DFT results

Crystal  Case  Theory  Remark  Phononic thermal conductivity kph at 200 K [W/mK]  Phononic thermal conductivity kph at 400 K [W/mK]  Phononic thermal conductivity kph at 600 K [W/mK]
4H-SiC  interstitial Li, polytype 4H, defect charge +1, defect conc. 1E20/cm3, excl. free-carrier scattering, directional avg.  HSE06 (partly with r2SCAN force constants) + T-matrix and Boltzmann transport  the same calculation in r2SCAN missed its lab check on dopants that give free carriers; the defect's scattering is probably a little low  763  253  153